First-principles data

a 5-layer stack of WS2 in AbA BcB AbA BaB CbC stacking, sites lettered from the bottom, anions in capitals by DFT-LDA (remark: not checked against measurements) -> in-plane lattice parameter a constrained to the monolayer value 3.131 Å, electrostatic potential offset between vacuum plateaus (top minus bottom) 78.4 mV, out-of-plane 2D polarization (positive upward) 0.694 pC/m